Computed values

With r2SCAN, we obtain for a pair of substitutional Ta and S atoms on the Cu sublattice of cubic Cu (Fm-3m) (108-site supercell) (remark: not checked against measurements; the interaction reaches far, so further shells and periodic images may matter; only an order of magnitude, with no vibrational entropy) a log₁₀ K<sub>pair</sub> at 100 °C (dilute-limit equilibrium ratio of pair concentration to the product of isolated-solute concentrations, all per host atom) of 4.9 and a log₁₀ K<sub>pair</sub> at 400 °C (dilute-limit equilibrium ratio of pair concentration to the product of isolated-solute concentrations, all per host atom) of 3.3.